Simulation summary

## Al at the Σ9 (221)[1-10] symmetric tilt grain boundary in fcc Rh, substituting for Rh, 4.62 solute atoms per nm²
LAK + Landauer transport results
remark: the same calculation in r2SCAN missed its lab check on pure metals' clean boundaries; may not be converged
change in specific resistance relative to the clean grain boundary: 0.269 fΩ m²
ASR (area-specific resistance): 0.665 fΩ m²
mean probability of electron backscattering at the interface: 60.2 %
area-normalized Landauer conductance: 0.9051 ×10¹⁵ S/m²